Relaxed structures from a DFT study of Ge on Ga's site near the interface of amorphous Al2O3 on amorphous InGa3Zn2O8

They can include metastable forms and reference structures, such as a clean host or a free molecule. Learned potentials proposed many of the starting structures, and made any amorphous part.

A periodic cell (Al52Ga29GeIn10O158Zn20, charge +1), relaxed in r2SCAN:
270
Lattice="11 0 0 0 11 0 0 0 25.3497" pbc="T T T"
Ga 8.38 3.889 0.234
O 7.889 9.388 0.227
O 0.301 9.923 0.296
In 2.53 3.911 0.436
Zn 7.597 0.347 0.702
Zn 3.629 0.67 0.677
O 5.635 7.198 0.74
Ga 9.606 9.101 0.926
Ga 5.555 5.238 0.965
Ga 3.442 7.346 1.018
O 8.962 5.459 1.133
O 5.803 3.191 1.216
O 3.697 5.476 1.168
In 10.985 6.199 1.217
O 1.525 7.738 1.207
O 8.998 2.804 1.618
O 2.993 2.284 1.66
Zn 10.941 2.887 1.698
O 3.298 10.113 1.744
O 0.378 1.003 1.8
Zn 1.446 9.725 1.923
O 6.28 0.335 2.14
O 9.004 10.564 2.139
O 0.795 4.492 2.308
O 9.868 7.79 2.311
Ga 6.024 2.066 2.612
Zn 8.302 6.368 2.746
O 5.995 5.491 2.812
O 3.934 7.82 2.793
O 7.272 7.972 3.113
Ga 10.284 0.395 3.188
Zn 8.691 3.585 3.309
Ga 5.627 7.271 3.329
Ga 2.783 1.973 3.43
In 7.292 9.998 3.426
Ga 3.847 9.861 3.469
O 0.37 9.832 3.621
O 4.615 2.485 3.84
Zn 4.74 4.517 3.863
O 0.946 6.733 3.922
Ga 10.693 8.078 3.943
O 7.245 2.393 3.967
O 2.821 0.323 4.15
Ga 1.261 4.82 4.061
O 9.947 1.858 4.329
O 8.698 5.189 4.281
Zn 2.795 7.156 4.337
O 5.435 9.797 4.377
O 1.741 2.959 4.533
O 3.108 5.221 4.686
O 8.631 10.652 4.927
O 3.007 8.909 5.081
O 5.201 7.229 5.17
Zn 1.603 10.272 5.165
Ga 8.238 1.471 5.279
Ga 5.431 2.361 5.548
O 5.816 4.187 5.601
O 9.974 7.978 5.605
O 0.489 4.682 5.801
Zn 10.603 2.94 5.881
Ga 4.741 8.885 5.972
In 7.712 4.961 6.135
O 6.591 1.089 6.168
Zn 4.708 5.829 6.328
In 2.394 3.821 6.494
Zn 10.684 6.31 6.504
O 8.668 2.846 6.565
O 3.961 2.385 6.697
In 8.985 9.47 6.651
O 0.497 10.255 6.707
O 4.564 10.418 7.048
O 6.948 9.035 7.099
O 0.895 2.451 7.411
O 9.101 5.748 7.379
O 1.189 7.066 7.478
O 6.229 5.898 7.583
Ga 6.367 10.767 7.56
Zn 1.438 0.591 7.683
O 3.558 5.097 7.724
O 4.185 7.986 7.846
Ga 0.718 8.751 7.838
O 8.512 0.147 8.035
Ga 4.336 1.829 8.396
In 7.928 2.259 8.564
Zn 2.757 6.731 8.597
O 9.961 8.933 8.568
In 6.162 7.735 8.715
Ga 3.822 9.721 8.678
O 3.035 0.646 8.832
O 6.042 1.229 8.75
Ga 5.311 4.748 8.83
O 1.983 9.364 8.979
Zn 8.946 5.104 9.134
Ga 0.323 2.664 9.192
O 7.071 4.088 9.308
O 9.624 3.214 9.512
O 5.558 9.729 9.537
O 0.125 0.771 9.575
O 4.367 3.246 9.569
Ga 9.464 10.807 9.674
O 1.554 3.876 9.838
O 7.726 7.133 9.946
O 5.054 6.149 10.035
Ga 9.398 7.843 10.029
O 10.248 6.25 10.155
Zn 1.801 10.967 10.306
O 8.179 0.986 10.51
Zn 6.206 0.283 10.621
O 2.33 6.796 10.684
Ga 3.032 3.225 10.825
Zn 7.109 5.515 11
O 9.621 9.435 11.032
In 0.723 5.313 11.19
O 3.018 9.815 11.263
O 2.307 1.645 11.427
Ga 4.112 6.263 11.627
In 9.157 2.481 11.688
Ga 2.196 8.331 11.856
O 5.187 1.239 11.966
O 10.926 3.501 12.112
O 8.167 4.35 12.079
O 3.464 4.532 12.068
O 5.982 6.418 12.396
Zn 3.663 0.216 12.46
O 10.292 0.882 12.771
Ga 1.035 1.46 12.806
O 3.517 7.505 12.916
O 0.591 8.337 12.894
Ga 9.793 9.234 12.872
O 8.448 7.871 13.037
O 0.69 5.636 13.256
O 2.009 0.011 13.501
Ga 6.277 1.599 13.461
Ge 6.951 7.234 13.573
O 8.173 2.139 13.68
O 6.085 3.52 13.735
Zn 4.283 4.096 13.748
O 6.715 10.766 13.698
Al 7.844 4.013 13.783
Al 0.16 4.064 13.872
O 1.367 2.747 14.014
Al 0.744 7.087 14.19
O 9.755 10.013 14.51
Ga 9.425 0.921 14.608
O 9.509 4.183 14.627
O 7.489 5.789 14.682
Al 3.756 7.54 14.717
O 5.852 7.663 14.929
O 4.247 5.746 14.969
O 3.471 9.316 15.077
O 2.135 6.854 15.195
Al 2.113 10.496 15.155
O 5.549 1.452 15.323
O 10.439 7.288 15.314
Al 6.545 10.973 15.397
O 3.338 3.482 15.5
Al 8.921 6.474 15.719
O 10.562 1.956 15.84
Al 1.546 2.541 15.792
O 0.864 4.331 15.784
Al 2.557 5.169 15.791
Al 5.774 5.906 15.839
O 8.164 0.344 16.035
Al 10.081 9.001 15.995
O 0.796 9.667 16.048
O 2.37 0.988 16.051
O 8.421 8.184 16.128
Al 4.824 2.778 16.23
Al 9.836 3.57 16.383
O 5.864 9.765 16.466
O 5.859 4.24 16.559
Al 4.191 9.342 16.714
Al 6.828 8.323 16.829
O 8.998 5.193 16.931
O 8.147 2.874 16.991
O 4.187 7.606 16.952
O 6.744 6.511 17.218
Al 7.392 4.403 17.435
O 2.676 5.332 17.548
Al 8.068 1.221 17.555
O 3.049 10.217 17.619
O 4.379 2.073 17.749
O 1.641 2.621 17.745
Al 1.295 9.653 17.778
Al 2.804 1.063 17.918
Al 3 6.984 18.122
O 10.335 9.148 18.106
O 10.414 3.507 18.181
O 1.552 7.98 18.224
Al 1.329 4.375 18.339
O 6.615 0.634 18.368
O 9.504 0.858 18.519
Al 0.053 1.848 18.534
O 0.241 5.762 18.546
O 7.057 8.626 18.546
O 1.059 0.256 18.562
Al 9.599 5.092 18.972
Al 7.392 6.887 18.992
Al 10.901 7.467 18.956
O 7.627 4.836 19.119
O 9.139 6.896 19.094
Al 5.231 1.596 19.252
Al 9.597 10.28 19.36
Al 6.505 10.108 19.494
O 4.838 9.38 19.636
O 3.492 0.949 19.692
O 3.601 6.81 19.753
O 6.096 2.944 20.149
O 2.009 4.286 20.063
O 6.094 6.487 20.129
O 0.612 1.936 20.239
O 8.118 10.204 20.28
Al 1.143 0.187 20.468
Al 6.256 4.734 20.56
Al 5.029 7.872 20.64
O 2.23 9.751 20.584
O 5.811 0.499 20.666
O 9.923 4.725 20.683
O 0.327 7.506 20.676
Al 3.9 10.486 20.691
Al 3.07 5.53 20.823
O 10.608 10.335 20.766
Al 1.439 3.062 21.249
O 4.492 4.632 21.395
Al 6.695 1.849 21.508
Al 1.852 8.178 21.543
Al 0.178 5.847 21.561
O 6.389 8.691 21.551
O 1.937 6.277 21.942
O 3.723 8.218 21.887
Al 7.758 9.636 21.923
O 8.377 2.377 21.973
O 7.311 4.908 22.048
Al 8.993 4.237 22.151
O 1.145 0.443 22.265
O 2.814 2.479 22.259
O 0.543 4.006 22.404
O 4.027 10.941 22.498
Al 10.769 10.215 22.591
Al 4.246 3.432 22.681
O 9.239 9.087 22.729
O 9.897 6.052 22.777
O 7.23 0.146 22.879
O 5.741 2.503 22.859
O 0.951 8.863 23.045
Al 2.607 0.854 23.058
O 5.117 6.412 23.43
Al 8.58 1.416 23.477
Al 6.688 5.783 23.467
Al 4.311 7.923 23.501
Al 5.494 10.82 23.531
Al 9.355 7.497 23.552
O 10.073 0.511 23.881
O 9.353 3.762 23.943
O 7.684 7.139 24.044
Al 0.118 3.979 24.078
O 5.494 9.154 24.14
O 4.126 3.52 24.439
O 2.176 0.57 24.708
O 2.985 8.033 24.654
Al 5.778 2.621 24.778
O 6.713 4.593 24.841
Al 1.16 8.419 24.794
O 5.193 0.889 24.897
O 7.613 1.953 24.878
O 0.998 5.188 24.99
O 10.373 7.728 24.988
O 0.583 2.616 25.106
Al 6.676 8.21 25.081
Al 0.474 0.774 25.255

A periodic cell (Al52Ga29GeIn10O158Zn20, charge +1), relaxed in HSE06:
270
Lattice="11 0 0 0 11 0 0 0 25.3497" pbc="T T T"
Ga 8.364 3.939 0.218
O 7.857 9.364 0.216
O 0.27 9.904 0.275
In 2.527 3.9 0.399
Zn 7.514 0.303 0.688
Zn 3.58 0.684 0.668
O 5.595 7.199 0.672
Ga 5.536 5.245 0.941
Ga 9.576 9.087 0.92
Ga 3.447 7.34 0.971
O 3.681 5.47 1.112
O 8.943 5.498 1.13
O 5.785 3.188 1.193
In 10.974 6.195 1.223
O 1.516 7.719 1.166
O 8.977 2.865 1.597
O 0.336 1.001 1.732
O 2.964 2.307 1.67
Zn 10.926 2.889 1.651
O 3.276 10.126 1.746
Zn 1.434 9.689 1.883
O 8.972 10.542 2.139
O 6.272 0.356 2.192
O 0.733 4.493 2.339
O 9.874 7.801 2.323
Ga 6.039 2.102 2.611
O 3.935 7.82 2.747
O 5.983 5.525 2.775
Zn 8.3 6.416 2.754
Ga 10.282 0.392 3.122
O 7.245 8.003 3.097
Zn 8.672 3.675 3.275
Ga 5.612 7.296 3.33
Ga 2.818 2.024 3.453
Ga 3.851 9.889 3.453
In 7.284 10.011 3.462
O 0.368 9.847 3.589
O 7.27 2.448 3.944
O 4.645 2.552 3.854
Zn 4.769 4.586 3.898
O 0.941 6.743 3.901
Ga 10.702 8.091 3.96
O 2.872 0.365 4.145
Ga 1.253 4.832 4.071
O 9.995 1.829 4.288
O 8.689 5.244 4.3
Zn 2.8 7.142 4.274
O 5.418 9.749 4.387
O 1.75 2.964 4.573
O 3.097 5.217 4.663
O 2.956 8.915 5.016
O 8.601 10.671 4.96
Zn 1.595 10.33 5.104
Ga 8.298 1.518 5.214
O 5.141 7.21 5.157
Ga 5.473 2.459 5.554
O 5.898 4.264 5.62
O 10.051 8.047 5.653
Zn 10.7 2.917 5.85
O 0.519 4.71 5.818
Ga 4.611 8.84 5.957
O 6.634 1.166 6.125
In 7.807 4.975 6.197
Zn 4.811 5.851 6.428
O 8.749 2.864 6.5
In 2.438 3.878 6.504
Zn 10.74 6.342 6.581
O 4.037 2.446 6.735
In 9.1 9.577 6.705
O 0.615 10.316 6.718
O 4.545 10.416 6.995
O 7.096 9.165 7.256
Ga 6.313 10.815 7.376
O 0.958 2.495 7.451
O 9.17 5.749 7.463
O 1.271 7.082 7.541
Zn 1.542 0.648 7.719
O 3.609 5.095 7.746
O 6.311 5.989 7.673
O 4.229 8.022 7.786
Ga 0.847 8.792 7.809
O 8.839 0.269 8.073
Ga 4.437 1.914 8.439
In 8.041 2.215 8.485
O 10.107 8.939 8.537
Zn 2.862 6.717 8.646
O 6.115 1.157 8.703
Ga 3.876 9.755 8.667
In 6.19 7.807 8.784
O 3.145 0.718 8.868
Ga 5.478 4.813 8.974
O 2.067 9.456 8.965
O 7.149 3.981 9.107
Ga 0.37 2.726 9.222
Zn 8.832 5.119 9.229
O 9.658 3.218 9.546
O 5.481 9.677 9.646
O 0.249 0.86 9.706
O 4.487 3.285 9.656
Ga 9.593 10.914 9.769
O 1.602 3.935 9.876
Ga 9.523 7.903 9.942
O 4.971 6.27 10.021
O 7.809 7.284 9.991
Zn 1.921 0.023 10.337
O 10.175 6.253 10.314
Zn 6.3 0.241 10.555
O 8.226 1.003 10.563
Ga 3.082 3.318 10.836
O 2.308 6.87 10.756
O 9.739 9.462 11.038
In 0.766 5.377 11.223
O 2.977 9.811 11.367
O 2.444 1.723 11.525
In 9.146 2.6 11.675
Zn 7.659 6.278 11.684
Ga 4.192 6.422 11.686
Ga 2.172 8.336 11.977
O 5.347 0.995 12.092
O 10.955 3.544 12.088
O 8.166 4.494 12.14
O 3.524 4.65 12.052
O 5.972 7.103 12.386
Zn 3.664 0.187 12.534
O 10.281 1.043 12.832
Ga 1.062 1.509 12.806
Ga 9.817 9.138 12.88
O 8.375 7.888 13.037
O 0.568 8.305 12.995
O 3.439 7.488 13.065
O 0.678 5.634 13.309
Ga 6.183 1.908 13.405
O 1.963 0.033 13.53
O 8.027 2.126 13.596
Ge 6.694 8.209 13.565
O 5.995 3.703 13.703
Al 7.841 4.108 13.834
Zn 4.122 4.182 13.782
O 6.537 9.932 13.796
Al 0.148 4.051 13.855
O 1.367 2.776 14.039
Al 0.698 7.048 14.292
O 9.697 10.02 14.474
Ga 9.453 0.953 14.589
O 9.528 4.026 14.604
O 7.504 5.627 14.791
Al 3.692 7.51 14.893
O 4.224 5.74 15.05
O 5.516 1.347 15.095
O 5.86 7.624 15.068
O 3.419 9.318 15.126
Al 2.052 10.482 15.174
O 2.069 6.802 15.315
O 10.326 7.28 15.328
Al 6.47 10.837 15.325
O 3.328 3.448 15.505
Al 5.898 5.774 15.654
Al 1.496 2.513 15.816
Al 8.776 6.495 15.765
O 8.052 0.392 15.888
O 10.561 1.911 15.873
O 0.841 4.291 15.857
Al 2.535 5.121 15.87
Al 9.996 8.993 15.979
O 0.719 9.652 16.039
O 2.338 0.973 16.051
O 8.313 8.226 16.13
Al 4.819 2.696 16.166
Al 9.85 3.562 16.388
O 5.866 4.119 16.492
O 5.787 9.778 16.522
Al 6.671 8.228 16.799
Al 4.121 9.363 16.782
O 9.028 5.173 16.94
O 8.158 2.858 16.973
O 4.091 7.633 16.971
O 6.733 6.391 17.18
Al 7.38 4.395 17.388
Al 8.029 1.193 17.486
O 2.647 5.292 17.608
O 2.942 10.212 17.636
O 4.402 1.939 17.658
O 1.629 2.583 17.763
Al 1.206 9.631 17.777
Al 2.767 1.041 17.918
Al 2.928 6.966 18.134
O 10.279 9.125 18.093
O 10.412 3.483 18.193
O 1.485 7.964 18.232
O 6.62 0.589 18.349
O 9.465 0.824 18.448
Al 1.276 4.339 18.358
Al 0.015 1.817 18.527
O 6.934 8.523 18.52
O 0.983 0.228 18.575
O 0.212 5.74 18.581
Al 9.561 5.069 18.957
Al 7.34 6.816 18.968
Al 10.843 7.441 18.96
O 7.592 4.795 19.094
O 9.088 6.869 19.076
Al 5.234 1.535 19.21
Al 9.571 10.276 19.331
Al 6.46 10.019 19.494
O 4.755 9.362 19.576
O 3.479 0.945 19.662
O 3.556 6.788 19.751
O 6.061 2.896 20.131
O 1.97 4.257 20.073
O 6.043 6.435 20.116
O 0.568 1.915 20.237
O 8.093 10.156 20.223
Al 1.085 0.169 20.469
Al 6.218 4.687 20.542
O 5.782 0.451 20.634
Al 4.974 7.844 20.581
O 2.183 9.751 20.582
O 9.876 4.71 20.676
O 0.275 7.498 20.675
Al 3.859 10.472 20.662
Al 3.036 5.501 20.82
O 10.55 10.329 20.76
Al 1.395 3.039 21.247
O 4.452 4.586 21.383
O 6.351 8.717 21.419
Al 6.668 1.802 21.485
Al 0.139 5.83 21.54
Al 1.811 8.163 21.525
O 1.898 6.267 21.919
O 3.689 8.218 21.851
Al 7.728 9.619 21.873
O 8.342 2.357 21.965
O 7.271 4.875 22.032
Al 8.956 4.214 22.139
O 1.093 0.422 22.262
O 2.767 2.451 22.254
O 0.506 3.998 22.391
O 3.99 10.936 22.472
Al 10.721 10.194 22.581
Al 4.219 3.376 22.655
O 9.191 9.07 22.706
O 7.2 0.13 22.83
O 5.705 2.439 22.841
O 9.873 6.038 22.77
Al 2.562 0.826 23.038
O 0.905 8.842 23.029
Al 6.653 5.774 23.434
O 5.094 6.421 23.37
Al 8.54 1.395 23.465
Al 9.333 7.485 23.535
Al 4.284 7.926 23.459
Al 5.461 10.831 23.493
O 10.03 0.489 23.864
O 9.321 3.76 23.934
O 7.654 7.132 23.996
Al 0.086 3.975 24.063
O 5.488 9.151 24.066
O 4.112 3.483 24.413
O 2.967 8.043 24.623
O 2.146 0.554 24.689
Al 5.762 2.587 24.767
O 6.693 4.604 24.826
Al 1.129 8.405 24.773
O 5.173 0.855 24.899
O 7.578 1.916 24.865
O 0.969 5.155 25.006
O 10.34 7.717 24.979
Al 6.649 8.202 25.028
O 0.564 2.602 25.064
Al 0.438 0.76 25.218

A periodic cell (Al52Ga29GeIn10O158Zn20, net moment 1 μB), relaxed in HSE06:
270
Lattice="11 0 0 0 11 0 0 0 25.3497" pbc="T T T"
Ga 8.371 3.93 0.217
O 7.862 9.361 0.224
O 0.28 9.901 0.272
In 2.531 3.894 0.394
Zn 7.524 0.306 0.689
Zn 3.597 0.685 0.67
O 5.617 7.186 0.713
Ga 5.542 5.236 0.945
Ga 9.58 9.084 0.922
Ga 3.434 7.326 0.982
O 3.684 5.46 1.12
O 8.939 5.486 1.147
O 5.784 3.185 1.194
In 10.968 6.188 1.232
O 1.508 7.713 1.178
O 8.98 2.856 1.599
Zn 10.928 2.886 1.649
O 0.339 0.998 1.73
O 2.967 2.307 1.672
O 3.273 10.133 1.75
Zn 1.433 9.69 1.886
O 8.972 10.54 2.139
O 6.272 0.354 2.186
O 0.726 4.489 2.345
O 9.866 7.797 2.325
Ga 6.034 2.098 2.612
O 3.922 7.817 2.747
O 5.978 5.51 2.785
Zn 8.295 6.41 2.768
Ga 10.281 0.39 3.121
O 7.238 7.998 3.107
Zn 8.673 3.667 3.277
Ga 5.602 7.287 3.312
Ga 2.811 2.021 3.453
Ga 3.835 9.891 3.461
In 7.273 10.006 3.461
O 0.36 9.841 3.588
O 7.267 2.441 3.941
O 4.64 2.539 3.856
Zn 4.755 4.576 3.898
O 0.933 6.738 3.905
Ga 10.693 8.086 3.962
O 2.846 0.364 4.146
Ga 1.246 4.827 4.079
O 9.988 1.823 4.287
O 8.678 5.234 4.307
Zn 2.792 7.141 4.284
O 5.406 9.761 4.386
O 1.746 2.962 4.571
O 3.088 5.215 4.662
O 2.941 8.921 5.009
O 8.587 10.666 4.956
O 5.121 7.217 5.14
Zn 1.577 10.334 5.12
Ga 8.285 1.51 5.214
Ga 5.458 2.453 5.564
O 5.883 4.258 5.618
O 10.005 8.019 5.635
O 0.503 4.694 5.821
Zn 10.68 2.904 5.861
Ga 4.597 8.846 5.957
O 6.624 1.165 6.134
In 7.784 4.971 6.203
Zn 4.781 5.858 6.407
O 8.733 2.853 6.498
In 2.416 3.852 6.517
Zn 10.716 6.327 6.581
O 4.027 2.441 6.741
In 9.08 9.563 6.7
O 0.547 10.284 6.7
O 4.518 10.435 6.982
O 7.063 9.163 7.238
O 0.932 2.461 7.442
Ga 6.285 10.811 7.386
O 9.151 5.729 7.471
O 1.274 7.06 7.503
O 3.599 5.084 7.727
O 6.278 6.006 7.658
Zn 1.468 0.588 7.771
O 4.188 8.039 7.764
Ga 0.812 8.752 7.798
O 8.819 0.25 8.079
Ga 4.418 1.912 8.45
In 8.007 2.204 8.48
O 10.068 8.869 8.506
Ga 3.831 9.775 8.649
O 6.095 1.151 8.713
Zn 2.849 6.697 8.686
In 6.14 7.814 8.778
O 3.121 0.73 8.882
Ga 5.414 4.827 8.94
O 2.01 9.522 8.909
O 7.089 3.979 9.061
Ga 0.338 2.726 9.211
Zn 8.754 5.103 9.233
O 9.617 3.201 9.523
O 5.44 9.685 9.621
O 0.224 0.858 9.691
O 4.458 3.293 9.653
O 1.583 3.94 9.823
Ga 9.567 10.91 9.775
Ga 9.44 7.901 9.937
O 4.819 6.293 9.961
O 7.721 7.307 10.015
Zn 1.9 0.053 10.368
O 10.016 6.228 10.373
Zn 6.272 0.208 10.578
O 8.199 0.983 10.569
O 2.077 6.905 10.623
Ga 3.046 3.332 10.825
O 9.733 9.461 11.011
In 0.707 5.399 11.151
O 2.931 9.797 11.348
O 2.429 1.74 11.531
In 9.135 2.55 11.675
Ga 4.389 6.314 11.76
Zn 7.79 6.255 11.76
Ga 2.158 8.27 11.89
O 10.977 3.516 11.981
O 5.328 0.968 12.108
O 3.505 4.636 12.053
O 8.236 4.416 12.167
Zn 3.671 0.119 12.541
O 6.034 6.641 12.527
Ga 1.093 1.545 12.844
O 10.312 1.09 12.852
Ga 9.787 9.101 12.866
O 3.473 7.461 12.959
O 8.333 7.904 12.981
O 0.575 8.3 12.97
O 0.605 5.629 13.265
Ga 6.209 1.806 13.449
Ge 6.555 8.37 13.351
O 1.983 0.073 13.547
O 8.05 2.081 13.649
O 6.019 3.625 13.687
Al 0.068 4.034 13.694
Zn 4.169 4.151 13.771
Al 7.844 4.056 13.853
O 6.744 10.122 13.893
O 1.316 2.857 14.08
Al 0.7 7.038 14.252
O 9.746 10.03 14.443
Ga 9.473 0.95 14.612
O 9.569 3.995 14.608
O 7.552 5.582 14.806
Al 3.735 7.504 14.802
O 4.253 5.74 15.009
O 5.861 7.676 15.015
O 3.406 9.307 15.079
O 5.562 1.378 15.181
O 2.101 6.777 15.235
Al 2.05 10.491 15.18
O 10.342 7.29 15.301
Al 6.552 10.9 15.43
O 3.341 3.455 15.503
Al 5.932 5.823 15.585
Al 8.786 6.518 15.759
O 10.593 1.909 15.913
Al 1.491 2.526 15.857
Al 2.59 5.135 15.88
Al 10.007 9.007 15.936
O 8.156 0.388 15.986
O 2.35 0.983 16.053
O 0.896 4.29 16.114
O 8.351 8.247 16.141
O 0.722 9.667 16.057
Al 4.841 2.735 16.188
Al 9.908 3.584 16.404
O 5.877 4.163 16.476
O 5.784 9.811 16.54
Al 6.675 8.25 16.731
Al 4.121 9.361 16.721
O 9.076 5.199 16.937
O 8.185 2.895 16.968
O 4.119 7.647 16.964
O 6.776 6.418 17.135
Al 7.404 4.443 17.345
Al 8.096 1.25 17.53
O 2.724 5.328 17.618
O 2.969 10.21 17.623
O 4.41 1.979 17.681
O 1.653 2.55 17.814
Al 1.218 9.634 17.793
Al 2.789 1.042 17.927
Al 2.978 6.994 18.145
O 10.314 9.134 18.142
O 10.417 3.481 18.226
Al 1.274 4.364 18.237
O 1.516 7.968 18.233
O 6.647 0.635 18.333
O 9.485 0.845 18.533
O 6.941 8.553 18.469
O 1.009 0.22 18.607
Al 0.049 1.826 18.569
O 0.223 5.758 18.576
Al 7.356 6.853 18.927
Al 9.575 5.083 18.951
Al 10.861 7.455 18.958
O 7.6 4.817 19.066
O 9.1 6.886 19.083
Al 5.247 1.569 19.218
Al 6.487 10.078 19.395
Al 9.577 10.264 19.363
O 3.521 0.935 19.669
O 4.83 9.373 19.652
O 3.58 6.826 19.774
O 1.97 4.275 20.034
O 6.076 2.931 20.13
O 6.071 6.463 20.092
O 8.075 10.085 20.227
O 0.585 1.902 20.28
Al 1.09 0.159 20.496
Al 6.246 4.721 20.516
O 5.841 0.484 20.627
Al 5.014 7.85 20.638
O 2.204 9.749 20.594
O 9.878 4.722 20.676
O 0.291 7.508 20.677
Al 3.878 10.473 20.679
Al 3.037 5.505 20.787
O 10.545 10.335 20.795
Al 1.418 3.072 21.222
O 4.464 4.612 21.373
Al 6.678 1.843 21.48
Al 0.15 5.837 21.526
Al 1.83 8.155 21.532
O 6.35 8.613 21.611
O 1.911 6.261 21.91
O 3.694 8.22 21.884
Al 7.715 9.585 21.891
O 8.351 2.359 21.979
O 7.281 4.891 22.028
Al 8.969 4.233 22.143
O 2.781 2.463 22.241
O 1.115 0.392 22.292
O 0.521 4.005 22.386
O 4.018 10.949 22.478
Al 4.228 3.402 22.646
Al 10.729 10.179 22.602
O 9.196 9.064 22.724
O 5.718 2.468 22.84
O 9.887 6.045 22.766
O 7.211 0.104 22.858
Al 2.584 0.841 23.041
O 0.91 8.822 23.04
Al 6.659 5.775 23.439
O 5.092 6.407 23.428
Al 8.534 1.365 23.461
Al 9.336 7.48 23.543
Al 4.297 7.924 23.482
Al 5.478 10.813 23.513
O 10.037 0.485 23.875
O 9.332 3.788 23.939
O 7.666 7.115 24.031
Al 0.097 3.983 24.056
O 5.464 9.155 24.144
O 4.112 3.488 24.407
O 2.967 8.026 24.638
O 2.164 0.572 24.695
Al 5.771 2.6 24.759
O 6.697 4.588 24.825
Al 1.132 8.391 24.78
O 5.184 0.868 24.896
O 7.591 1.918 24.863
O 0.975 5.159 25.012
O 10.342 7.709 24.99
O 0.568 2.606 25.062
Al 6.654 8.191 25.052
Al 0.45 0.76 25.213
